Calculated properties

| Compound | Space group | Case | Theory | Remark | Result |
|---|---|---|---|---|---|
| Cs24Pr8GaSb15O48 | P3m1 | - | DFT-r2SCAN | - | energy of formation -2.09 eV/atom |
| TaNiGe(210) surface | Pnma, No. 62 | - | RPBE | - | adsorption energy of whole N2 in RPBE -0.48 eV |
| Hf4Co2In5 | P2/m | (10-1) surface | DFT-r2SCAN | - | surface energy 1.14 J/m2 |
| monocalcium silicate | Imma, No. 74 | - | DFT-HSE06 | - | calculated band gap 6.04 eV |
| Zr<sub>3</sub>CoGa<sub>3</sub> | C2/m, No. 12 | - | DFT-r2SCAN | - | bulk modulus 122 GPa |
| PrZnSbO | P4/nmm, No. 129 | - | DFT-r2SCAN | 4f levels left out | calculated band gap 0.38 eV |
| tetragonal double perovskite Sr<sub>2</sub>GaSbO<sub>6</sub>(110) surface | - | - | DFT-r2SCAN | - | surface energy 1.35 J/m2 |
| ZrNbSi | Pnma, No. 62 | - | DFT-r2SCAN | - | shear modulus 93 GPa; Young's modulus 233 GPa |
| Sr<sub>4</sub>Nb<sub>5</sub>O<sub>15</sub> | C2/m, No. 12 | - | r2SCAN+rVV10 | - | energy of formation -3.18 eV/atom |
| tetrapalladium sulfide | P-42<sub>1</sub>c, No. 114 | - | DFT-r2SCAN | +0.92 eV and +1.42 eV on other faces | adsorption energy of O by r2SCAN 1.05 eV |
| Pd<sub>3</sub>Hg(111) surface | I4/mmm, No. 139 | - | DFT-r2SCAN | - | surface energy 1.36 J/m2 |
| cryolite-type Na<sub>3</sub>CuF<sub>6</sub> | - | - | r2SCAN+rVV10 | - | energy of formation -2.56 eV/atom |
| silicon diphosphate | P6<sub>3</sub>/m, No. 176 | - | DFT-r2SCAN | - | energy of formation -2.50 eV/atom |
| TbMgGa<sub>3</sub>(150) surface | Cmcm, No. 63 | - | DFT-r2SCAN | - | work function 3.90 eV |
| HfTi<sub>2</sub>C<sub>3</sub> | Immm, No. 71 | isolated Ni solute atom | DFT-r2SCAN | - | heat of solution of Ni on C's site 2.13 eV; heat of solution of Ni on C's site at saturation 2.41 eV; change of volume by one atom of Ni on C's site 8.7 Å³ |
| CeSbTe | Pnma, No. 62 | - | r2SCAN+rVV10 | - | surface energy of the lowest termination of the easiest face 0.46 J/m² |